Simulation summary

He interstitial at the (0001) I2 stacking fault in hexagonal cadmium selenide (CdSe) (P63mc, No. 186) (in the q = 0 charge state) was studied in HSE06 on r2SCAN geometries (VASP) (remark: not checked against measurements), where its segregation energy at the lowest-energy site in the fault (negative = bound) equals 0.120 eV.
One impact of a neutral 35 eV Ar atom on Si0.5Ge0.5(100)-(2×1), with one Cl on each dimer atom (incident along the normal, aimed at a point 0.1 Å from the middle of the widest gap between the top atoms, on a line that passes 1.85 Å from Ge 1.2 Å below the top and 0.23 Å from Ge 2.5 Å below the top, slab at 0 K) was studied in DFT (r2SCAN) (remark: not checked against measurements; the slab is thin for this impact; one trajectory, not a mean), where its energy of the relaxed post-impact slab and all outgoing species at rest, relative to the initial slab plus the isolated projectile equals 6.97 eV.
Within RPBE ΔSCF on r2SCAN+rVV10 geometries, a Si atom (in ClH2Si; bonded to 2 H and Cl, and to Au of the surface) of the adsorbed product of the step SiH2Cl2 → SiH2Cl* + Cl* on bare Au(111) (coverage 0.86 per nm²) (remark: not checked against measurements; the real surface's full reconstruction is left out; the product may have lower forms) is found to have an EB(Si 2p3/2) + Φ(adsorbate-free surface) − EB(Si 2p3/2, Si bonded to 2 H and 2 Cl in SiH2Cl2 gas) of -3.64 eV.
Within r2SCAN-D4/SMD//B3LYP-D4 with no outer waters, the aqueous conversion of [Hf(C2H2O3)(H2O)6]²⁺ (dodecahedral, singlet, ligand bound by 1 alcohol O and 1 carboxyl O) to [Hf(C2H3O3)(OH)(H2O)4]²⁺ (pentagonal bipyramidal, singlet, ligand bound by 1 alcohol OH and 1 carboxyl O, protonated at coordinated alcohol O) (balanced by liquid water; ligand, in any protonation state: glycolate) (remark: not checked against measurements) is found to have a ΔG° at 25 °C of 0.7 kJ/mol.